Simulation summary

Cl2 adsorbed on α-cristobalite SiO2(101) with 2.4 × 10¹⁴ OSiMe3 and 2.4 × 10¹⁴ OH per cm², intact molecule, surface coverage 0.61 nm^-2 | r2SCAN+rVV10 (remark: distant slab atoms move, so it may depend on the cell's size; one of several forms of this termination; at best metastable, as a reacted form is lower in r2SCAN+rVV10) | slab deformation energy: 0.05 eV | adsorbate distortion energy: 0.00 eV | adsorbate-surface interaction energy E_int at the adsorbed geometry: -0.44 eV | non-local van der Waals contribution to the adsorption energy: -0.23 eV | change in zero-point vibrational energy on adsorption: 0.02 eV | harmonic wavenumber of the highest-frequency adsorbate mode: 519 cm^-1